Q: What does r²SCAN ΔSCF on r²SCAN+rVV10 geometries give for a surface Ir atom (bonded to 9 Ir, and to N of the adsorbate; 1.1 Å below the adsorbate-free surface's top heavy atom) beside intact adsorbed pyridine on Ir(111) slab with a p(2×2) array of O adatoms in threefold fcc positions (¼ monolayer) (coverage 0.98 per nm²) (remark: its lab check passed, but had no case like this; at best metastable, as a reacted form is lower)?
A: The Ir 4f7/2 core-level binding energy relative to E<sub>F</sub> (calibrated against one experimental peak) is 60.51 eV, the binding energy offset of the iridium 4f7/2 photoemission peak from the substrate's own peak is -0.29 eV, the ΔBE_initial(Ir 4f7/2) vs. substrate peak is -0.42 eV and the Ir 4f7/2 core-level shift from the substrate line (final-state part only) is 0.13 eV.